Computed values

Task: estimate the CAM-B3LYP+SOC result for C4H6N2Te2Ge (Pmmn, #59) (P = 1 GPa).
Answer: calculated Eg^dir 5.917 eV

Q: What does HSE06 give for BiMn2Na3O6 (C2, #5) (biaxial ε∥ = +1.5%, (001) plane)?
A: The calculated Eg^dir is 2.419 eV and the maximum local spin moment is 3.762 μ_B.

Task: estimate the DD-RSH-CAM result for CIN (R3m, #160) (P = 4 GPa).
Answer: calculated Eg^dir 6.470 eV

Q: What does HISS+SOC give for C2P2O6S2 (C2/c, #15) (P = 6 GPa)?
A: The calculated Eg^dir is 3.206 eV and the hole effective mass (harmonic mean over directions) is 1.007 m₀.

Task: estimate the HISS result for C30H36Br2N2O4 (P-1, #2) (P = 0.5 GPa).
Answer: calculated Eg^dir 2.846 eV

Task: estimate the HSE06 result for GaZnNO (Pca2_1, #29) (+1.5% [100] uniaxial strain).
Answer: calculated Eg^dir 2.620 eV

Q: What does Hartree-Fock give for ZnHg2Cd3Te6 (P3m1, #156) (biaxial ε∥ = +2.4%, (0001) plane)?
A: The calculated Eg^dir is 6.272 eV.

Task: estimate the HSE06 result for ScGa2In5N8 (P3m1, #156).
Answer: calculated Eg^dir 1.325 eV

Task: estimate the SCAN result for Ag2PbC2O6 (P-3, #147) (constrained to the CaAg2C2O6 lattice).
Answer: calculated Eg^dir 3.103 eV

Q: What does HSE06 give for Cd4SSe2Te (P-4m2) (+0.5% uniaxial strain along [001])?
A: The calculated Eg^dir is 1.337 eV, the energy difference ΔE with respect to the unstrained lattice is 0.033 meV atom⁻¹ and the tension-positive uniaxial stress is 0.127 GPa.

Q: What does vdW-DF give for Y2C3N6 (R-3c)?
A: The calculated Eg^dir is 4.091 eV.

Task: estimate the HSE03 result for In2CaAs2 (P6_3/mmc, #194).
Answer: calculated Eg^dir 0.338 eV

Task: estimate the TM result for Li3MoO3H3 (R3).
Answer: calculated Eg^dir 3.132 eV

Q: What does HSE06 give for HfAgScS4 (Imma, #74) (constrained to the ScAgHfSe4 lattice)?
A: The calculated Eg^dir is 1.969 eV.

Task: estimate the MS-PBEl result for h-WO3 (P6/mmm, #191).
Answer: calculated Eg^dir 1.544 eV
Experiment gives WO3 (P21/c) a smallest direct gap of 3.5 eV (direct optical gap, photoelectrochemical).

Q: What does HSE06 give for TiZnCl6 (Fm-3m, #225)?
A: The calculated Eg^dir is 2.857 eV.

Task: estimate the HSE06+D3 result for H8TiP2F6 (P-3m1, #164).
Answer: calculated Eg^dir 7.176 eV

Task: estimate the sX-LDA result for SnPb2S3 (Pmmn, #59) (biaxial ε∥ = -0.5%, (001) plane).
Answer: calculated Eg^dir 0.848 eV

Q: What does sX-LDA give for HfScNO2 (I2_12_12_1, #24) (biaxial ε∥ = +1%, (001) plane)?
A: The calculated Eg^dir is 3.517 eV.

Q: What does PBEsol0 give for MoCa2O5 (C2, #5)?
A: The calculated Eg^dir is 5.298 eV.

Q: What does rev-vdW-DF2 give for Na4SrTe2F2 (P4/mmm) (at 2 GPa)?
A: The calculated Eg^dir is 0.322 eV.

Q: What does r2SCAN give for Y2GeO5 (C2/c)?
A: The calculated Eg^dir is 4.751 eV.

Q: What does r2SCAN give for TlAgNa2F6 (R3, #146)?
A: The calculated Eg^dir is 1.196 eV.

Task: estimate the HSE06 result for TiGeO4 (I-4, #82) (constrained to the SiGeO4 lattice).
Answer: calculated Eg^dir 6.345 eV and optical transition energy (median) 10.09 eV